Simulation summary

According to DFT-r2SCAN, Pd2CuAl3 (No. 164) has an unscreened Drude plasma frequency ħω_p of 6.92 eV, a smallest eigenvalue of the unscreened plasma frequency tensor of 5.90 eV, a ħω of the lowest plasmon of 17.80 eV, a localized surface plasmon resonance quality factor −ε1/ε2 at 633 nm of 0.15, a percentage of solar radiation absorbed by an opaque slab of 33 % and a luminous transmittance T_lum for a 10 nm thin film of 36 %.

According to DFT-r2SCAN, ScNiRhSi2 (No. 119) has an unscreened Drude plasma frequency ħω_p of 3.91 eV, a smallest eigenvalue of the unscreened plasma frequency tensor of 3.14 eV, a ħω of the lowest plasmon of 17.77 eV, a localized surface plasmon resonance quality factor −ε1/ε2 at 633 nm of 0.14, a percentage of solar radiation absorbed by an opaque slab of 42 % and a luminous transmittance T_lum for a 10 nm thin film of 31 %.